Within DFT (PBE), TiHfCN in R3m is found to have an atomic volume of 11 Å^3/atom.
Co3O4 in Fd-3m (+3% biaxial strain in the (001) plane) was studied in DFT (PBE) (remark: doubtful), where its min. optical phonon freq. at Γ (imag. as negative) equals 125.4 cm^-1.
germanium monosulfide (GeS) in P6₃/mmc was studied in DFT-LDA, where its N(E) within ~0.2 eV of E_F equals 0.138 states/eV per atom and its ⟨v_F⟩ equals 7.222 10⁵ m/s.
WTiCV in R3m was studied in PBE+rVV10L (remark: doubtful: it includes the strain energy of another functional's geometry), where its formation enthalpy equals -0.2 eV per atom.
Within DFT (PBEsol), Pt6TaGeSi in P-6 is found to have an atomic volume of 15 Å^3/atom.
Sc2AlBN4 in Pm was studied in r2SCAN meta-GGA, where its atomic volume equals 10 Å^3/atom.
ordered In₀.₂₅Ga₀.₇₅P₀.₇₅Sb₀.₂₅ in Pmm2 (uniaxial strain ε = +1.2% along [100]) was studied in DFT (PBE), where its atomic volume equals 24 Å^3/atom.
Within DFT (PBEsol), Ti₄AlC₂Sn in P6̄m2 is found to have a formation enthalpy of -0.8 eV per atom.